| Compound | Space group | Case | Theory | Remark | Result |
|---|---|---|---|---|---|
| zinc-blende boron phosphide | - | Zr_B, q = +1, Zr relaxed off-site, no electron–phonon scattering, defect density 1e20 cm⁻³ | r²SCAN + T-matrix and Boltzmann transport | this method missed its lab check on dopants that give free carriers | κL (300 K, defect mass perturbation only) 152 W m⁻¹ K⁻¹; LTC at 300 K with the defect modelled solely by changes in interatomic force constants 183 W m⁻¹ K⁻¹ |
| 3C-SiC | F-43m | P on Si's site, charge +1, no free-carrier scattering, 1e20 defects/cm³ | r²SCAN + T-matrix and Boltzmann transport | this method missed its lab check on dopants that give free carriers; the defect's scattering is probably a little low | LTC at 300 K with a 20 nm boundary MFP 37.3 W m⁻¹ K⁻¹; LTC at 300 K with a 100 nm boundary MFP 111 W m⁻¹ K⁻¹; LTC at 300 K with a 1000 nm boundary MFP 266 W m⁻¹ K⁻¹ |
| alpha-Ga2O3 | R-3c | As on Ga's site, neutral, 1e20 defects/cm³, averaged over directions | r²SCAN + T-matrix and Boltzmann transport | this method missed its lab check; may not be converged in the phonon mesh | LTC at 300 K with a 20 nm boundary MFP 5.48 W m⁻¹ K⁻¹; LTC at 300 K with a 100 nm boundary MFP 8.12 W m⁻¹ K⁻¹; LTC at 300 K with a 1000 nm boundary MFP 11.7 W m⁻¹ K⁻¹ |
| alpha-Al2O3 | R-3c | vacancy on O's site, charge +2, no free-carrier scattering, averaged over directions | PBEsol (partly with r²SCAN force constants) + T-matrix and Boltzmann transport | the same calculation in r2SCAN missed its lab check on dopants that give free carriers; the defect's scattering is probably a little low; a lower structure may have been missed; this charge state may not be the stable one | phonon thermal conductivity at 300 K and a defect density of 1 × 10¹⁷ cm⁻³ 36.5 W m⁻¹ K⁻¹; lattice thermal conductivity at 300 K for a defect concentration of 1 × 10¹⁸ cm⁻³ 36.4 W m⁻¹ K⁻¹; lattice thermal conductivity at 300 K for a defect concentration of 1 × 10¹⁹ cm⁻³ 35.6 W m⁻¹ K⁻¹; phononic thermal conductivity at 300 K with 1 × 10²⁰ defects per cubic centimeter 30.1 W m⁻¹ K⁻¹; lattice thermal conductivity at 300 K for a defect concentration of 1 × 10²¹ cm⁻³ 16.2 W m⁻¹ K⁻¹ |
| magnesia | #225 | B_Mg, B relaxes away from the ideal site, net defect charge -1, phonon scattering by carriers not included | PBEsol (partly with r²SCAN force constants) + T-matrix and Boltzmann transport | the same calculation in r2SCAN missed its lab check on dopants that give free carriers; the defect's scattering is probably a little low | phonon thermal conductivity at 300 K and a defect density of 1 × 10¹⁷ cm⁻³ 54.2 W m⁻¹ K⁻¹; lattice thermal conductivity at 300 K for a defect concentration of 1 × 10¹⁸ cm⁻³ 53.9 W m⁻¹ K⁻¹; lattice thermal conductivity at 300 K for a defect concentration of 1 × 10¹⁹ cm⁻³ 50.9 W m⁻¹ K⁻¹; phononic thermal conductivity at 300 K with 1 × 10²⁰ defects per cubic centimeter 36.5 W m⁻¹ K⁻¹; lattice thermal conductivity at 300 K for a defect concentration of 1 × 10²¹ cm⁻³ 15.8 W m⁻¹ K⁻¹ |
| wurtzite aluminum nitride | - | Sn_Al, q = -1, without phonon-carrier scattering, orientational average | PBEsol (partly with r²SCAN force constants) + T-matrix and Boltzmann transport | the same calculation in r2SCAN missed its lab check on dopants that give free carriers; the defect's scattering is probably a little low | phonon thermal conductivity at 300 K and a defect density of 1 × 10¹⁷ cm⁻³ 309 W m⁻¹ K⁻¹; lattice thermal conductivity at 300 K for a defect concentration of 1 × 10¹⁸ cm⁻³ 290 W m⁻¹ K⁻¹; lattice thermal conductivity at 300 K for a defect concentration of 1 × 10¹⁹ cm⁻³ 216 W m⁻¹ K⁻¹; phononic thermal conductivity at 300 K with 1 × 10²⁰ defects per cubic centimeter 86.9 W m⁻¹ K⁻¹ |
| C | Fd-3m | Na on C's site, charge +1, 2 unpaired electrons, no free-carrier scattering | HSE06 (partly with r²SCAN force constants) + T-matrix and Boltzmann transport | the same calculation in r2SCAN missed its lab check on dopants that give free carriers; leaves out scattering by the defect's spin or reorientation; rough, as its spin state depends on the k-points | phonon thermal conductivity at 300 K and a defect density of 1 × 10¹⁷ cm⁻³ 2590 W m⁻¹ K⁻¹; lattice thermal conductivity at 300 K for a defect concentration of 1 × 10¹⁸ cm⁻³ 2420 W m⁻¹ K⁻¹; lattice thermal conductivity at 300 K for a defect concentration of 1 × 10¹⁹ cm⁻³ 1690 W m⁻¹ K⁻¹; phononic thermal conductivity at 300 K with 1 × 10²⁰ defects per cubic centimeter 619 W m⁻¹ K⁻¹ |
| indium gallium zinc oxide | #160 | substitutional vanadium impurity at the gallium site, modeled as ordered, q = +2 defects at 1E20/cm³, no phonon scattering by electrons or holes | HSE06 (partly with r²SCAN force constants) + T-matrix and Boltzmann transport | the same calculation in r2SCAN missed its lab check on dopants that give free carriers; the defect's scattering is probably a little low; the real, disordered material conducts heat much less well | κ_lat perpendicular to c at 300 K 24.8 W m⁻¹ K⁻¹; c-axis lattice thermal conductivity κL at 300 K 18.4 W m⁻¹ K⁻¹ |
| rutile stannic oxide | - | Ti_Sn, direction-averaged value for charge-neutral defects | HSE06 (partly with r²SCAN force constants) + T-matrix and Boltzmann transport | the same calculation in r2SCAN missed its lab check | phonon thermal conductivity at 300 K and a defect density of 1 × 10¹⁷ cm⁻³ 47.7 W m⁻¹ K⁻¹; lattice thermal conductivity at 300 K for a defect concentration of 1 × 10¹⁸ cm⁻³ 47.7 W m⁻¹ K⁻¹; lattice thermal conductivity at 300 K for a defect concentration of 1 × 10¹⁹ cm⁻³ 47.2 W m⁻¹ K⁻¹; phononic thermal conductivity at 300 K with 1 × 10²⁰ defects per cubic centimeter 43.0 W m⁻¹ K⁻¹; lattice thermal conductivity at 300 K for a defect concentration of 1 × 10²¹ cm⁻³ 27.3 W m⁻¹ K⁻¹ |
| zinc-blende aluminum arsenide | - | Ge_Al, 1×10²⁰ cm⁻³ of defects in the +1 charge state, neglecting phonon-carrier scattering | HSE06 (partly with r²SCAN force constants) + T-matrix and Boltzmann transport | the same calculation in r2SCAN missed its lab check on dopants that give free carriers; the defect's scattering is probably a little low | LTC at 300 K with the defect modelled solely by changes in interatomic force constants 80.8 W m⁻¹ K⁻¹ |
| zinc-blende gallium(III) arsenide | #216 | Cl_As, 1×10²⁰ cm⁻³ of defects in the +2 charge state, neglecting phonon-carrier scattering | r²SCAN + T-matrix and Boltzmann transport | this method missed its lab check on dopants that give free carriers; the defect's scattering is probably a little low; rough, as a distortion around the defect is nearly unstable | LTC at 300 K with a 20 nm boundary MFP 5.30 W m⁻¹ K⁻¹; LTC at 300 K with a 100 nm boundary MFP 9.21 W m⁻¹ K⁻¹; LTC at 300 K with a 1000 nm boundary MFP 13.7 W m⁻¹ K⁻¹ |
| cubic indium(III) phosphide | #216 | Ni_i, 1 × 10²⁰ neutral defects per cubic centimeter | HSE06 (partly with r²SCAN force constants) + T-matrix and Boltzmann transport | the same calculation in r2SCAN missed its lab check; rough, as an atom is too loosely held to be harmonic | LTC at 300 K with a 20 nm boundary MFP 3.56 W m⁻¹ K⁻¹; LTC at 300 K with a 100 nm boundary MFP 7.01 W m⁻¹ K⁻¹; LTC at 300 K with a 1000 nm boundary MFP 12.2 W m⁻¹ K⁻¹ |